Calculated properties

Formula, Symmetry, System, lab value, Theory, Remark, Result
La2Y2Lu2O9, P3m1, "V(O)⁰ (next to 1 Lu and 3 Y), supercell size: 45 atoms", -, PBE, -, theoretical maximum gap around the Fermi energy 1.929 eV; theoretical electronic gap between occupied and empty levels 1.163 eV
CdZrCSe, P3m1, "Ti(Zr), 1 out of 9", -, HSE06, -, theoretical maximum gap around the Fermi energy 1.594 eV; theoretical electronic gap between occupied and empty levels 1.594 eV
zinc-blende AlAs, F-43m, "neutral Al-on-As antisite, 32-atom cell", undoped AlAs (F-43m): band gap = 2.2 eV (298 K), HSEsol, -, theoretical maximum gap around the Fermi energy 0.709 eV; theoretical electronic gap between occupied and empty levels 0.000 eV; maximum local spin moment 0.169 μ_B
ScCu2AlO4, P-3m1, -, -, r2SCAN, -, theoretical maximum gap around the Fermi energy 2.202 eV; theoretical electronic gap between occupied and empty levels 2.202 eV
bismuth chromite, R32, -, BiCrO3 (C2/c): band gap = 2.7 eV (approximate value), LAK, -, theoretical maximum gap around the Fermi energy 1.296 eV; theoretical electronic gap between occupied and empty levels 1.296 eV
β-Ge3N4, P63/m, -, -, HSEsol, -, theoretical maximum gap around the Fermi energy 3.895 eV; theoretical electronic gap between occupied and empty levels 3.895 eV
Ag2AlGaS4, I-4, -, -, LDA, -, theoretical maximum gap around the Fermi energy 1.255 eV; theoretical electronic gap between occupied and empty levels 1.255 eV
4H-zinc monosulfide, -, "In(Zn) (site 1 of 2), 1 out of 16", "undoped ZnS (4H, P63mc): band gap = 3.85 eV", LDA, "doubtful: the moment doesn't fit the electron count, so bands are partly filled on this k-mesh", theoretical maximum gap around the Fermi energy 1.452 eV; theoretical electronic gap between occupied and empty levels 0.000 eV
AlIn2GaO6, P-6m2, -, -, HSE06@PBE, -, theoretical maximum gap around the Fermi energy 3.193 eV; theoretical electronic gap between occupied and empty levels 3.193 eV
PtPdSe2S2, P2_1/c, "Se(S)⁰, supercell size: 24 atoms", -, GLLB-SC, -, theoretical maximum gap around the Fermi energy 0.717 eV; theoretical electronic gap between occupied and empty levels 0.717 eV
Mg2BeCd2Te5, R3m, "As(Te) (site 2 of 5), dopant: As, 20%", -, r2SCAN+rVV10, -, theoretical maximum gap around the Fermi energy 1.251 eV; theoretical electronic gap between occupied and empty levels 0.000 eV
SnSiO4, P-42_1m, "Sn(Si)⁰, supercell size: 24 atoms", -, r2SCAN, -, theoretical maximum gap around the Fermi energy 3.168 eV; theoretical electronic gap between occupied and empty levels 3.168 eV